Formula & Symmetry & Case & Functional & Workfunction [eV] & experimental value \\
\hline
Ti5N4 & C2/m, monoclinic & (31-2)-oriented surface & r2SCAN & 2.93 & - \\
Ni2ZnGe2 & P-3m1, trigonal & (01-11)-oriented surface, spin polarization neglected & r2SCAN & 4.59 & - \\
Ag3Au7 & C2/m & (11-2) surface & r2SCAN & 4.93 & - \\
Ba2MoO4 & I4/mmm & (001) surface & r2SCAN & 1.05 & - \\
La2Zn12Al5 & R-3m, rhombohedral & (10-11)-oriented surface & r2SCAN & 3.86 & - \\
Zr5C3As2 & R-3m, rhombohedral & (01-12)-oriented surface & r2SCAN & 4.06 & - \\
C40 NbSi2 & P6422 & (11-22) surface & r2SCAN & 4.49 & NbSi2 (P6222): work function 4.18 eV (298 K) \\
Th3Ni3Sn4 & I-43d, cubic & (110)-oriented surface, spin polarization neglected & r2SCAN & 3.85 & - \\